Simulation summary

EAM (force field) gives the (11-20) surface of PtNi2Cu3 in P3m1 (3.9 Å film) a surface formation energy of 2.1 J/m2.
DFT-r2SCAN gives Al10As3P5Sb2 in Pm a computed VBM–CBM gap of 0.0 eV.
BEEF-vdW gives a neutral vacancy on the Co sublattice (V(Co)) (site 3 of 3) in La2Co3NiSi4 in P-4m2 (30-site supercell, all Δμ = 0 relative to the elemental phases) (remark: doubtful: it includes the strain energy of another functional's geometry) a formation enthalpy of 1.6 eV.
DFT-HSE06 gives a Sn-on-Ga substitution (Sn(Ga)) in Mo2Ga2C in P63/mmc (1 of 16 replaced) an energy of substitution of 0.3 eV.
DFT-PBEsol predicts that the (010) cadmium telluride surface in Pbca (4.6-Å-thick slab) has a surface formation energy of 0.2 J/m2.
r2SCAN+SOC predicts that Hf4IrAu in P4/mmm has a near-Fermi-level density of states (DOS, window half-width ≈ 0.4 eV) of 0.528 states/eV per atom.
DFT-HSE06 predicts that Ir2PdSn4 in R-3m (remark: doubtful: it includes the strain energy of another functional's geometry) has an enthalpy of formation of -0.4 eV atom⁻¹.
DFT-PBEsol gives LuWO4 in C2/c an atomic volume of 12 A^3/atom.
DFT-r2SCAN predicts that the (110) surface of Ag2HgGeSe2Te2 in Fmm2 (6.1 Å film) (remark: doubtful: the cells may differ in a second way, such as a distortion that only some of them made, so their differences needn't come from the stated change) has a surface formation energy of 0.3 J/m2.
AM05 gives neutral Ti on the Ni site (Ti(Ni)) (site 2 of 3) in TiPt4Ni3Si8 in Pm (32-site supercell, all Δμ = 0 relative to the elemental phases) (remark: doubtful: it includes the strain energy of another functional's geometry) a formation enthalpy of 0.0 eV.
MACE-MPA-0 (machine-learned potential) predicts that a neutral Cu-on-Ni antisite in LaNiCu2 in R3m (32-atom cell, from the pure elements) has a formation enthalpy of 0.2 eV.
r2SCAN+SOC predicts that a Te-on-Br substitution (Te(Br)) (site 2 of 2) in Rb2TaF2Br4 in C2/m (1 of 16 replaced) has a near-Fermi-level density of states (DOS, window half-width ≈ 0.4 eV) of 0.260 states/eV per atom.
DFT-r2SCAN gives HfZr3Ir4Ni4 in Cm an enthalpy of formation of -0.7 eV atom⁻¹.
DFT-r2SCAN predicts that the (110) Ta5Mo4 surface in I4/mmm (13.6-Å-thick slab) has an average nearest-neighbor distance ⟨d_NN⟩ of 2.732 Å, a slab thickness d between the centres of the outermost atoms of 11.30 Å and a shortest interatomic contact of 2.713 Å.
DFT-r2SCAN predicts that Y8Bi3SbTe4 in R-3m has a cell length a of 8.831 Å and a lattice parameter c of 21.53 Å.
mBEEF gives the (110) TiIr2In surface in P4/mmm (4.2-Å-thick slab) (remark: doubtful: it includes the strain energy of another functional's geometry) a surface formation energy of 1.9 J/m2.
rev-vdW-DF2 predicts that Ca substituting for Zn in ilmenite-type ZnSnO3 in R-3 (1 in 8) (remark: doubtful: it includes the strain energy of another functional's geometry) has an energy of substitution of -3.6 eV.
HSEsol predicts that the (11-20) Mn2Rh3Sb surface in P-3m1 (8.7-Å-thick slab) has a near-Fermi-level density of states (DOS, window half-width ≈ 0.2 eV) of 0.314 states/eV per atom, a DOS spin polarization near E_F of -5.60 % and a highest spin magnetic moment among all atomic sites of 4.423 Bohr magnetons.
DFT-HSE06 gives a neutral vacancy on the N sublattice (V(N)) (next to 1 Nb and 5 Ti) in HfTi4NbN6 in Pm (24-atom simulation cell) a near-Fermi-level density of states (DOS, window half-width ≈ 0.4 eV) of 0.329 states/eV per atom.
SevenNet-0 (machine-learned potential) gives the (11-20) IrCo surface in P-6m2 (5.3-Å-thick slab) a surface formation energy of 2.7 J/m2.
PBEsol+DMFT predicts that VRh2Ga in I4/mmm has a maximum PM-phase persistent d-shell moment of 0.567 Bohr magnetons and a maximum equal-time d-shell moment of 1.871 Bohr magnetons.
PBEsol+DMFT predicts that Mo2Pt4Ni3 in C2/m has a computed VBM–CBM gap of 0.0 eV.
PBEsol+DMFT gives Rh4Ni in C2/m a maximum PM-phase persistent d-shell moment of 0.291 Bohr magnetons, a maximum equal-time d-shell moment of 1.312 Bohr magnetons and a quasiparticle mass enhancement factor m*/m_b of 1.437.
DFT-r2SCAN gives Sc2Zn3Ge in Fmmm a near-Fermi-level density of states (DOS, window half-width ≈ 0.4 eV) of 0.516 states/eV per atom.
DFT-r2SCAN gives the (100) surface of Cd3Hg2S3Se2 in C2 (18.8 Å film) an electron affinity of 5.2 eV.
DFT-r2SCAN predicts that a neutral Sc vacancy (4-fold site) in Sc4SbS2 in P21/m (28-atom cell) has a mean outward NN displacement Δr around the defect of 0.020 Å and a largest displacement magnitude among host-lattice atoms of 0.137 Å.
DFT-r2SCAN gives the (11-20) BaAu6Ge surface in R-3m (10.2-Å-thick slab) an average nearest-neighbor distance ⟨d_NN⟩ of 2.647 Å, a slab thickness d between the centres of the outermost atoms of 9.276 Å and a shortest interatomic contact of 2.488 Å.
DFT-PBEsol predicts that a (001) slab of ScIrAl2 (~14 Å thick, indexed on the ordered crystal's axes) has a near-Fermi-level density of states (DOS, window half-width ≈ 0.2 eV) of 0.544 states/eV per atom.
DFT-HSE06 predicts that a neutral H interstitial in SrTcO3 in Imma (30-atom cell, from the pure elements) (remark: doubtful: it includes the strain energy of another functional's geometry) has a formation enthalpy of 0.6 eV.
MN15 gives a neutral Zn-on-Cd antisite (next to 4 S) in Cd2Zn4S5Se in Cm (36-atom cell) a computed width of the largest electronic gap close to E_F of 3.630 eV and a computed HOMO-LUMO energy gap ΔE_HL of 3.630 eV.
rev-vdW-DF2 predicts that Sc6AgTe2 in P-62m (remark: doubtful: it includes the strain energy of another functional's geometry) has an enthalpy of formation of -0.6 eV atom⁻¹.
DFT-r2SCAN gives the (0001) Au3Cu surface in P63/mmc (11.7-Å-thick slab) an average nearest-neighbor distance ⟨d_NN⟩ of 2.768 Å, a slab thickness d between the centres of the outermost atoms of 9.567 Å and a shortest interatomic contact of 2.747 Å.